| compound | symmetry | system | functional | remark | isotropic ¹⁷O hyperfine coupling a [MHz] | axial ¹⁷O hyperfine coupling b (A∥ = a + 2b) [MHz] |
|---|---|---|---|---|---|---|
| monoclinic HfO2 | P21/c | interstitial Au, charge 0, spin 1/2, about C1 symmetry, nucleus: O with 4 Hf at 2.06 to 2.46 Å and 1 Au at 2.35 Å, 2.35 Å from the atom with the most spin | r2SCAN on HSE06 geometries | this charge is never the stable one; in a test radical the isotropic part was over 25% off the all-electron value | -63.3 | -12.1 |